{"formula": "hexagonal LaBa", "sg": "P-6m2", "case": "constrained to the BaSr lattice", "xc": "BLYP", "ρλ product along [001] [10⁻¹⁶ Ω m²]": 17.02}
{"formula": "trigonal Cu2Ni2Ge", "sg": "P-3m1", "case": "constrained to the Ni2Zn2Ge lattice", "xc": "PBEsol", "ρλ product along [001] [10⁻¹⁶ Ω m²]": 9.085}